Simulation summary

Q: What does r²SCAN on HSE06 geometries give for O incorporated on the As sublattice neighboring Si incorporated on the Ga sublattice in zinc-blende gallium monoarsenide (space group F-43m, #216) (spin-1/2 center with charge -1, near-Cs symmetry) (remark: this charge is never the stable one)?
A: The net spin on all the As atoms is 0.40 electrons, the net spin on all the Ga atoms is 0.57 electrons, the net spin on all the O atoms is 0.03 electrons and the net spin on all the Si atoms is 0.00 electrons.